Task: estimate the r²SCAN result for cubic Sc2CoZn (Fm-3m).
Answer: average atomic basin volume of scandium from Bader analysis 11.6 Å3, average atomic basin volume of cobalt from Bader analysis 23.0 Å3 and average atomic basin volume of zinc from Bader analysis 22.3 Å3

Task: estimate the r²SCAN result for cubic AuZnAl (F-43m).
Answer: average atomic basin volume of gold from Bader analysis 30.8 Å3, average atomic basin volume of zinc from Bader analysis 14.7 Å3 and average atomic basin volume of aluminum from Bader analysis 8.9 Å3